Relaxed structures from a DFT study of F on P's site in InAl3P4 (P-43m)

They can include metastable forms and reference structures, such as a clean host or a free molecule. Learned potentials proposed many of the starting structures, and made any amorphous part.

A periodic cell (Al18FIn6P23), relaxed in HSE06:
48
Lattice="-5.5794 -5.5794 5.5794 -5.5794 5.5794 5.5794 -5.5794 0 -11.1589" pbc="T T T"
P -7.174 1.458 -7.016
P -9.759 -1.598 -6.87
In -5.585 0.047 -5.657
Al -8.472 2.854 -5.589
Al -8.189 -2.888 -5.535
In -11.241 -5.119 -5.107
P -6.987 -1.432 -4.14
P -9.743 1.463 -4.13
Al -11.365 -3.015 -3.017
Al -8.416 -0.033 -2.831
Al -2.809 0.003 -2.767
Al -5.587 2.76 -2.807
Al -11.163 2.855 -2.834
P -9.756 -1.647 -1.665
P -9.66 4.262 -1.595
P -7.001 -4.089 -1.462
P -12.551 1.441 -1.513
P -7.077 1.436 -1.484
P -4.148 -1.428 -1.422
P -15.463 -1.225 -1.212
In -11.092 -0.104 -0.144
Al -8.387 2.843 -0.067
Al -8.404 -2.788 -0.044
In -5.617 0.039 0.046
F -14.081 1.328 1.303
P -9.706 -4.135 1.428
P -12.556 -1.496 1.381
P -9.729 1.448 1.364
P -7.075 -1.46 1.459
P -1.52 -1.412 1.482
P -7.069 4.133 1.462
P -4.186 1.476 1.572
Al -13.744 0.068 2.658
Al -8.402 0.025 2.771
Al -11.117 2.807 2.774
Al -5.663 -2.82 2.851
Al -2.894 -0.087 2.895
Al -5.614 2.895 2.912
P -9.762 -1.438 4.11
P -7.115 -4.13 4.187
P -7.067 1.456 4.153
Al -8.473 -2.781 5.595
In -11.171 0.009 5.609
In -5.654 -0.034 5.639
Al -8.395 2.807 5.609
P -7.192 -1.433 7.073
P -9.75 1.485 7.076
Al -8.482 0.015 8.457

A periodic cell (Al18FIn6P23, charge +2), relaxed in DD-RSH-CAM with forces of up to 0.27 eV/Å left:
48
Lattice="-5.5794 -5.5794 5.5794 -5.5794 5.5794 5.5794 -5.5794 0 -11.1589" pbc="T T T"
P -7.052 -1.462 -9.658
P -7.053 1.421 -6.98
Al -8.037 -2.482 -5.959
In -11.171 -0.01 -5.562
In -5.602 -0.014 -5.497
Al -8.359 2.805 -5.543
P -12.492 -1.598 -4.11
P -7.098 -1.521 -4.076
P -9.69 1.443 -4.146
F -9.869 -4.264 -3.291
Al -8.407 0.009 -2.775
Al -2.839 0.006 -2.807
Al -11.108 2.776 -2.824
Al -5.662 2.852 -2.769
Al -11.081 -2.933 -2.661
P -15.211 -1.482 -1.498
P -4.134 -1.469 -1.467
P -12.558 1.396 -1.524
P -7.064 1.454 -1.459
P -7.076 -4.091 -1.439
P -9.691 -1.487 -1.439
P -9.76 4.116 -1.412
In -11.159 -0.032 0.036
In -5.599 -0.013 -0.022
Al -8.374 2.781 0.012
Al -8.373 -2.779 0.054
P -4.147 1.47 1.42
P -9.762 -4.078 1.494
P -7.023 -1.456 1.476
P -12.75 -1.331 1.501
P -9.694 1.433 1.456
P -7.063 4.13 1.466
Al -5.543 -2.826 2.721
Al -8.367 -0.01 2.803
Al -2.814 0.066 2.758
Al -11.145 2.741 2.792
Al -5.598 2.775 2.766
Al -14.094 0.088 2.927
P -7.054 -4.072 4.082
P -9.712 -1.458 4.119
P -4.156 -1.422 4.06
P -7.027 1.446 4.127
In -5.83 5.318 5.292
Al -8.38 -2.778 5.583
In -11.191 -0.026 5.558
Al -8.38 2.772 5.557
P -9.676 1.404 6.996
Al -8.31 -0.056 8.287

A periodic cell (Al18FIn6P23, charge +1, net moment 1 μB), relaxed in DD-RSH-CAM with forces of up to 0.31 eV/Å left:
48
Lattice="-5.5794 -5.5794 5.5794 -5.5794 5.5794 5.5794 -5.5794 0 -11.1589" pbc="T T T"
P -7.155 1.423 -6.978
P -9.73 -1.588 -6.885
In -5.565 0.008 -5.611
Al -8.444 2.825 -5.55
Al -8.232 -2.9 -5.507
F -8.722 -4.251 -4.272
P -7.01 -1.455 -4.119
P -9.742 1.461 -4.112
Al -8.386 0 -2.826
Al -2.806 0 -2.78
Al -11.15 2.834 -2.792
Al -5.591 2.781 -2.793
Al -11.448 -2.728 -2.717
P -9.706 -1.566 -1.58
P -9.662 4.257 -1.586
P -7.024 -4.081 -1.479
P -12.57 1.445 -1.479
P -7.061 1.451 -1.474
P -4.131 -1.432 -1.434
P -15.362 -1.345 -1.346
In -11.095 -0.05 -0.074
Al -8.375 2.852 -0.066
Al -8.39 -2.807 -0.008
In -5.612 0.019 0.025
In -0.133 0.115 0.131
P -12.576 -1.468 1.402
P -9.7 1.478 1.39
P -9.714 -4.128 1.455
P -7.073 -1.456 1.46
P -1.522 -1.452 1.521
P -4.176 1.457 1.539
P -7.061 4.139 1.454
Al -13.798 0.09 2.655
Al -5.626 -2.783 2.822
Al -8.395 0.022 2.776
Al -11.116 2.807 2.784
Al -5.627 2.84 2.85
Al -2.892 -0.065 2.876
P -7.105 -4.083 4.147
P -9.738 -1.445 4.115
P -7.067 1.458 4.147
Al -8.464 -2.79 5.606
In -11.181 0.008 5.578
In -5.614 -0.009 5.603
Al -8.399 2.798 5.595
P -7.165 -1.405 7.035
P -9.757 1.486 7.052
Al -8.451 0.053 8.412

A periodic cell (Al18FIn6P23), relaxed in DD-RSH-CAM with forces of up to 0.30 eV/Å left:
48
Lattice="-5.5794 -5.5794 5.5794 -5.5794 5.5794 5.5794 -5.5794 0 -11.1589" pbc="T T T"
Al -8.473 -0.089 -8.263
P -7.177 1.461 -7.017
P -9.755 -1.603 -6.871
In -5.586 0.045 -5.658
Al -8.473 2.854 -5.588
Al -8.192 -2.894 -5.53
In -11.23 -5.12 -5.107
P -6.992 -1.436 -4.138
P -9.742 1.465 -4.127
Al -11.364 -3.011 -3.012
Al -8.416 -0.032 -2.832
Al -2.808 0.003 -2.766
Al -5.589 2.761 -2.808
Al -11.164 2.855 -2.833
P -9.751 -1.648 -1.667
P -9.657 4.261 -1.601
P -7.006 -4.087 -1.466
P -12.555 1.443 -1.514
P -7.079 1.439 -1.486
P -4.145 -1.431 -1.425
P -15.461 -1.228 -1.215
In -11.091 -0.104 -0.145
Al -8.388 2.844 -0.068
Al -8.404 -2.789 -0.043
In -5.616 0.039 0.046
F -14.081 1.33 1.303
P -9.705 -4.134 1.431
P -12.559 -1.496 1.381
P -9.727 1.451 1.365
P -7.077 -1.462 1.462
P -1.518 -1.411 1.481
P -7.072 4.132 1.464
P -4.182 1.477 1.575
Al -13.748 0.072 2.652
Al -8.402 0.026 2.771
Al -11.119 2.807 2.774
Al -5.663 -2.821 2.853
Al -5.616 2.894 2.911
P -9.76 -1.441 4.107
P -7.113 -4.131 4.189
P -7.068 1.458 4.152
Al -8.472 -2.78 5.595
In -11.172 0.01 5.608
In -5.653 -0.036 5.64
Al -8.394 2.808 5.609
P -7.195 -1.435 7.076
P -9.748 1.489 7.077
Al -8.483 0.016 8.457

A periodic cell (Al18FIn6P23, charge +1, net moment 1 μB), relaxed in HSE06:
48
Lattice="-5.5794 -5.5794 5.5794 -5.5794 5.5794 5.5794 -5.5794 0 -11.1589" pbc="T T T"
P -6.931 -1.343 -9.774
P -7.055 1.436 -6.981
Al -8.284 -2.719 -5.865
Al -8.381 2.831 -5.575
In -5.634 -0.046 -5.526
P -12.466 -1.576 -4.151
P -9.692 1.459 -4.157
P -7.135 -1.554 -4.137
F -9.843 -4.249 -3.137
Al -11.13 2.825 -2.86
Al -8.398 -0.003 -2.809
Al -2.82 0.012 -2.824
Al -11.093 -2.897 -2.651
P -12.559 1.42 -1.567
P -4.135 -1.448 -1.484
P -7.054 1.457 -1.49
P -7.047 -4.096 -1.423
P -9.711 -1.442 -1.435
P -9.747 4.107 -1.412
Al -8.388 -2.771 0.026
In -11.188 0.012 0.015
In -5.582 0.015 -0.04
Al -8.356 2.783 0.002
P -7.026 -1.436 1.426
P -9.706 1.452 1.444
P -4.112 1.483 1.396
P -7.031 4.152 1.434
P -9.773 -4.097 1.45
P -12.741 -1.328 1.486
Al -5.554 -2.791 2.698
Al -2.756 0.053 2.716
Al -5.577 2.794 2.75
Al -11.22 -2.722 2.784
Al -8.35 0.015 2.78
Al -11.168 2.767 2.778
Al -14.07 0.084 2.945
P -7.023 -4.095 4.04
P -4.127 -1.409 4.008
P -9.684 -1.444 4.096
P -7.004 1.462 4.116
Al -8.331 -2.786 5.534
In -5.548 -0.007 5.55
Al -8.318 2.843 5.54
In -11.133 -0.001 5.556
P -9.638 1.449 6.976
Al -8.291 -0.059 8.264
P -9.651 -1.452 9.629
In -11.044 0.104 11.013

A periodic cell (Al18FIn6P23, charge +1, net moment 1 μB), relaxed in DD-RSH-CAM with forces of up to 0.22 eV/Å left:
48
Lattice="-5.5794 -5.5794 5.5794 -5.5794 5.5794 5.5794 -5.5794 0 -11.1589" pbc="T T T"
P -6.932 -1.343 -9.771
P -7.056 1.439 -6.982
Al -8.286 -2.723 -5.864
In -11.127 -0.007 -5.609
Al -8.379 2.833 -5.575
In -5.635 -0.047 -5.525
P -9.689 1.462 -4.155
P -12.463 -1.582 -4.148
P -7.139 -1.558 -4.135
F -9.846 -4.251 -3.132
Al -11.13 2.825 -2.86
Al -8.4 -0.004 -2.809
Al -2.82 0.012 -2.822
Al -11.084 -2.909 -2.654
P -12.561 1.422 -1.571
P -4.134 -1.452 -1.487
P -7.058 1.459 -1.493
P -7.053 -4.095 -1.427
P -9.709 -1.449 -1.439
P -9.745 4.106 -1.416
Al -8.388 -2.771 0.026
In -11.189 0.011 0.013
In -5.581 0.016 -0.04
Al -8.356 2.784 0.001
P -7.028 -1.438 1.428
P -9.704 1.454 1.444
P -4.108 1.487 1.4
P -7.034 4.152 1.435
P -9.771 -4.094 1.454
P -12.747 -1.326 1.49
Al -5.553 -2.792 2.698
Al -2.755 0.054 2.718
Al -11.222 -2.72 2.784
Al -8.351 0.015 2.779
Al -11.169 2.765 2.777
Al -5.579 2.796 2.751
Al -14.082 0.093 2.941
P -7.025 -4.092 4.04
P -4.124 -1.413 4.005
P -9.681 -1.447 4.093
P -7.007 1.464 4.114
Al -8.33 -2.785 5.535
Al -8.316 2.844 5.54
In -11.132 0 5.554
P -9.634 1.452 6.977
Al -8.289 -0.061 8.263
P -9.648 -1.454 9.627
In -11.038 0.11 11.018
